Q: What does DFT-r2SCAN give for Nb on Cu's site in CuAl2 (space group I4/mcm) (remark: not checked against measurements)?
A: The solution energy (against bulk Nb and bulk Cu) is 1.87 eV.

Q: What does HSE06-D3(BJ)//r²SCAN+rVV10 give for the ligand transfer F* + TiCl4 → Cl* + TiFCl3, which hands Cl to a top Ca atom (originally bonded to 7 F) on CaF2(111) (1.52 nm² cell) (remark: not checked against measurements)?
A: The energy of the most strongly bound state found (relative to the separated reactants) is -1.84 eV and the reaction energy (from the most strongly bound state found to the separated products) is 1.37 eV.